Calculated properties

formula, method, remark, ΔE_r (each adsorbed species calculated separately) [eV]
surface step CH2C(CH)O* + O* → CHC(CH)O* + OH* on the (10-15) face of ruthenium, optB88-vdW//rev-vdW-DF2, not checked against measurements, 0.37
CHNH* → CH* + NH* on Mo(110), rev-vdW-DF2, not checked against measurements, -1.10